DFT results

crystal & space group & functional & result & experiment \\
\hline
CaReO$_{3}$ & Pnma & r2SCAN & density 7.79 g/cm³; energy above competing phases 28 meV/atom; cohesive energy 5.94 eV/atom & - \\
VP$_{2}$O$_{7}$ & Cc & r2SCAN+U & density 3.13 g/cm³; energy above competing phases 91 meV/atom & - \\
TlBiTe$_{2}$ & R$\bar{3}$m & PBE & density 7.64 g/cm³; energy above competing phases -43 meV/atom; cohesive energy 2.65 eV/atom & density = 8.15 g/cm³ (X-ray density) \\
UTa$_{4}$Si$_{3}$ & C2/m & PBE & density 12.83 g/cm³; energy above competing phases 50 meV/atom; cohesive energy 7.07 eV/atom; states at Fermi level 0.81 per eV per atom & - \\
Ba$_{2}$VWO$_{6}$ & R$\bar{3}$m & r2SCAN+U & density 7.25 g/cm³; energy above competing phases 50 meV/atom & - \\
AgRhS$_{2}$ & R$\bar{3}$m & r2SCAN+rVV10 & density 5.99 g/cm³; energy above competing phases -5 meV/atom; cohesive energy 4.24 eV/atom & - \\
LaAuSn & P6$_{3}$mc & r2SCAN & density 9.10 g/cm³; cohesive energy 4.48 eV/atom; states at Fermi level 0.069 per eV per atom & - \\
Rb$_{2}$KAuO$_{2}$ & Pnnm & r2SCAN & density 5.07 g/cm³; energy above competing phases 27 meV/atom; cohesive energy 3.01 eV/atom & - \\
CrVCl2F4 & C2/c & r2SCAN+U & density 2.68 g/cm³; energy above competing phases 32 meV/atom & - \\
B2CuLi3 & P3m1 & r2SCAN & density 2.37 g/cm³; cohesive energy 3.53 eV/atom; states at Fermi level 0.22 per eV per atom & - \\
HfNb$_{3}$Re$_{4}$C$_{2}$ & P4mm & r2SCAN & density 14.23 g/cm³; cohesive energy 7.53 eV/atom; states at Fermi level 0.35 per eV per atom & - \\
NdAgAs2 & Pnma & r2SCAN & density 7.61 g/cm³; energy above competing phases -11 meV/atom; states at Fermi level 0.11 per eV per atom & - \\